Simulation summary

r2SCAN molecular dynamics run on HCl-dosed clean amorphous InGaZnO4, 3.4 HCl/nm², recoil ejection of Cl from the surface, PKA: Cl with 1 Cl–In bond to the surface, depth from topmost atom: 0.01 Å, E_PKA = 4.921 eV, direction: outward normal, cell: 1.16 nm², temperature: 0 K, one trajectory (remark: the fragment may still share charge with the slab where its flight was stopped; a learned potential made the glass) finished: magnetisation integrated within the Cl's atomic spheres at t = 10.3 fs = 0.00 μB, magnetisation integrated within the Cl's atomic spheres at t = 20.8 fs = 0.00 μB, magnetisation integrated within the Cl's atomic spheres at t = 34.3 fs = 0.00 μB, magnetisation integrated within the Cl's atomic spheres at t = 47.8 fs = 0.00 μB, magnetisation integrated within the Cl's atomic spheres at t = 64.3 fs = 0.00 μB, magnetisation integrated within the Cl's atomic spheres at t = 82.3 fs = 0.00 μB